Simulation summary

With PBE, we obtain for monoclinic TaVS5 (#6) (at 6 GPa) a density of states within about 0.2 eV of the Fermi energy of 0.400 states/eV per atom and a largest on-site spin moment of 0.000 Bohr magnetons.

With PBEsol, we obtain for tetragonal GeSi2 (#119) a formation energy per atom of 0.02 eV/atom.